First-principles data

Crystal & Symmetry & Method & Result \\
\hline
BaPt4Al6 & P-6m2 & r²SCAN & absorption of a small sphere in water (400 to 700 nm) 23 μm²/μm³; absorption of a small sphere in water (700 to 1350 nm) 4.5 μm²/μm³ \\
L12 AgAu3 & Pm-3m & r²SCAN & reflectance (450 nm) 39 %; reflectance (550 nm) 73 %; reflectance (633 nm) 93 %; reflectance (650 nm) 93 % \\
YSeCl & Pmmn & r²SCAN+rVV10 & hole mass (along a) 0.39 m_e; hole mass (along b) 0.75 m_e; hole mass (along c) 31 m_e \\
Y-Ag-Ga compound YAg$_{2}$Ga$_{2}$ & P4/nmm & r²SCAN & mean Bader basin volume (Y) 17.2 Å³; mean Bader basin volume (Ag) 22.1 Å³; mean Bader basin volume (Ga) 18.5 Å³ \\
potassium sodium thallium oxide KNaTl$_{2}$O$_{2}$ & Cm & r²SCAN & calculated least direct gap with spin-orbit coupling 2.00 eV \\
La2Al2I & P63/mmc & r²SCAN+rVV10 & field gradient Vzz (La) 1.96 ×10²¹ V/m²; field gradient's asymmetry (La) 0.00; quadrupole coupling size (La) 9.76 MHz; highest NQR line (La) 2.09 MHz; field gradient Vzz (Al) -0.14 ×10²¹ V/m²; field gradient's asymmetry (Al) 0.00 \\
PtAgAu4 & Cmmm & r²SCAN & field gradient Vzz (Ag) 2.49 ×10²¹ V/m²; field gradient's asymmetry (Ag) 0.25 \\
gadolinium nickel silicide Gd$_{3}$Ni$_{6}$Si$_{2}$ & Im$\bar{3}$m & r²SCAN & bulk modulus 122 GPa \\
CsMnP$_{4}$O$_{12}$ & P2$_{1}$ & r²SCAN+U & field gradient Vzz (Cs) -9.05 ×10²¹ V/m²; field gradient's asymmetry (Cs) 0.48; quadrupole coupling size (Cs) 0.751 MHz; highest NQR line (Cs) 0.157 MHz; field gradient Vzz (Mn) -5.11 ×10²¹ V/m²; field gradient's asymmetry (Mn) 0.39 \\
Cm2WN4 & Fddd & r²SCAN & nearest neighbours (W–N) 1.87 Å; nearest neighbours (Cm–N) 2.39 Å \\
samarium terbium erbium nitride SmTbEr$_{2}$N$_{4}$ & P2/m & r²SCAN & nearest neighbours (Er–N) 2.42 Å; nearest neighbours (Tb–N) 2.47 Å; nearest neighbours (Sm–N) 2.49 Å \\
palladium gold antimonide Pd$_{12}$Au$_{6}$Sb & R$\bar{3}$ & r²SCAN & calculated band gap 0.00 eV \\
LaAu2As2 & I4/mmm & r²SCAN & mean Bader basin volume (La) 22.7 Å³; mean Bader basin volume (Au) 21.2 Å³; mean Bader basin volume (As) 21.3 Å³ \\
Ca-Zn-In compound Ca$_{3}$Zn$_{2}$In$_{3}$ & Cmcm & r²SCAN & states at the Fermi level per eV per atom of its element (Ca 3d) 0.48; states at the Fermi level per eV per atom of its element (Zn 3d) 0.011; states at the Fermi level per eV per atom of its element (In 5s) 0.036; states at the Fermi level per eV per atom of its element (In 5p) 0.75 \\
AgTe$_{2}$S & Cm & r²SCAN+rVV10 & elastic constant (C44) 13.5 GPa; elastic constant (C55) 26.4 GPa; elastic constant (C66) 6.1 GPa; elastic constant (C15) -0.7 GPa; elastic constant (C25) 18.0 GPa; elastic constant (C35) 2.1 GPa \\
Sc-Mn-Ir compound Sc$_{6}$MnIr$_{5}$ & Cmmm & r²SCAN & sizes of spin moments (with spin-orbit coupling, Mn) 4.03 μB; net spin moment (with spin-orbit coupling) 4.16 μB per formula unit \\
francium thallium scandium bromide Fr$_{2}$TlScBr$_{6}$ & Fm$\bar{3}$m & r²SCAN+rVV10 & energy above hull 22 meV/atom; density 5.12 g/cm³; formation energy with spin-orbit coupling -1.789 eV/atom \\
potassium silver calcium chloride K$_{2}$AgCaCl$_{5}$ & Cmc2$_{1}$ & HSE & calculated band gap 4.61 eV \\
Ti-Mo compound Ti$_{3}$Mo$_{2}$ & I4/mmm & r²SCAN & site moments (Mo) -0.05 μB \\
potassium gallium protactinium bromide KGaPaBr$_{6}$ & P$\bar{3}$1c & r²SCAN+rVV10 & volume 37.1 Å³ per atom \\
thallium mercury fluoride Tl$_{4}$HgF$_{4}$ & I4/m & r²SCAN+rVV10 & electrons per atom (filled shells, Tl 6s) 1.7; band centre from the valence band top (filled shells, Tl 6s) -3.16 eV; electrons per atom (filled shells, Tl 6p) 0.7; band centre from the valence band top (filled shells, Tl 6p) -3.27 eV; electrons per atom (filled shells, Hg 5d) 10; band centre from the valence band top (filled shells, Hg 5d) -4.93 eV \\
potassium silver selenide K$_{3}$AgSe$_{4}$ & Immm & r²SCAN+rVV10 & states at the Fermi level 0.47 per eV per atom \\
dysprosium cobalt silicide DyCoSi & Pnma & r²SCAN & plasma frequency 2.18 eV; rms Fermi velocity 2.10 ×10⁵ m/s; resistivity times mean free path 23.7 ×10⁻¹⁶ Ω m²; lowest plasma frequency 2.06 eV; highest plasma frequency 2.26 eV; resistivity times mean free path along best axis 22.6 ×10⁻¹⁶ Ω m² \\
strontium cerium indium sulfide Sr$_{2}$CeInS$_{5}$ & Cmc2$_{1}$ & r²SCAN+rVV10 & site moments (Ce) 0.99 μB \\
Bi$_{3}$TeS$_{2}$ & P$\bar{3}$m1 & r²SCAN+rVV10 & plasma frequency 0.34 eV; rms Fermi velocity 1.80 ×10⁵ m/s; resistivity times mean free path 910 ×10⁻¹⁶ Ω m²; lowest plasma frequency 0.07 eV; highest plasma frequency 0.41 eV; resistivity times mean free path along best axis 617 ×10⁻¹⁶ Ω m² \\
iron indium iridium oxide FeInIrO$_{6}$ & P$\bar{3}$1c & r²SCAN+U & volume 11.2 Å³ per atom \\
KYMo2O8 & P-3m1 & r²SCAN & formation energy -2.60 eV per atom \\
C16H14Cl2N4OZn & P-1 & HSE & calculated least direct gap 4.47 eV; calculated band gap with spin-orbit coupling 4.47 eV \\
iridium zinc germanide IrZnGe$_{2}$ & Cmcm & r²SCAN & electrons per atom (filled shells, Ir 5d) 8.2; band centre from the Fermi level (filled shells, Ir 5d) -3.51 eV; electrons per atom (filled shells, Zn 3d) 10; band centre from the Fermi level (filled shells, Zn 3d) -7.51 eV; electrons per atom (filled shells, Ge 4s) 1.5; band centre from the Fermi level (filled shells, Ge 4s) -9.14 eV \\
Sc-Hf-Co compound ScHfCo$_{2}$ & Fm$\bar{3}$m & r²SCAN & plasma frequency 4.92 eV; rms Fermi velocity 6.29 ×10⁵ m/s; resistivity times mean free path 13.0 ×10⁻¹⁶ Ω m²; spin polarisation of current 73 % \\
C$_{7}$H$_{5}$N$_{3}$O & P2$_{1}$/c & r²SCAN+rVV10 & distance to the next valence band 0.00 eV \\
gallium iridium oxide GaIr$_{2}$O$_{6}$ & P321 & r²SCAN & nearest neighbours (Ga–O) 1.94 Å; nearest neighbours (Ir–O) 1.97 Å \\